Simulation summary

hexagonal InGaO3 [P63/mmc], neutral Ga vacancy, Ga-rich / DFT-r2SCAN / formation enthalpy: 9.84 eV
1T-ZrSe2 [P-3m1], neutral Zr vacancy, Zr-rich / r2SCAN+rVV10 / formation enthalpy: 6.91 eV
1T-ZrS2, neutral Zr monovacancy, under zirconium-rich conditions / r2SCAN+rVV10 / formation enthalpy: 8.06 eV
pyrochlore Gd2Ti2O7, neutral O monovacancy, 48f site at (0.42, 0.12, 0.12), O-rich conditions / DFT-r2SCAN / formation enthalpy: 5.78 eV
Ba2NbWO6 [Fm-3m], neutral Nb vacancy, Nb-rich / r2SCAN+U / formation enthalpy: 4.97 eV
SrNiP2O7 [P2_1/c, no. 14], neutral Sr monovacancy, under strontium-rich conditions / r2SCAN+U / formation enthalpy: 11.85 eV
BaAu3Ge [P4/nmm, no. 129], neutral Ba monovacancy, under barium-rich conditions / DFT-r2SCAN / formation enthalpy: 3.42 eV
TlGdSe2 [R-3m], neutral Se vacancy, Se-rich / r2SCAN+rVV10 / formation enthalpy: 4.40 eV
PbZrO3 [Pbam, no. 55], neutral Pb monovacancy, Wyckoff site 4g, x = 0.2, y = 0.13, z = 0, lead-rich environment / DFT-r2SCAN / formation enthalpy: 4.38 eV
Hf6Pd7Ga16 [Fm-3m, no. 225], neutral Pd monovacancy, Wyckoff position 4a at (0, 0, 0), Pd-rich limit / DFT-r2SCAN / formation enthalpy: 1.16 eV
Ba8ZrTi7O24 [I4mm, no. 107], neutral Ti monovacancy, 4b site (0, 0.5, 0.38), under Ti-rich conditions / DFT-r2SCAN / formation enthalpy: 13.22 eV
SrNi4Sn2 [I4/mcm], neutral Ni vacancy, Ni-rich / DFT-r2SCAN / formation enthalpy: 0.46 eV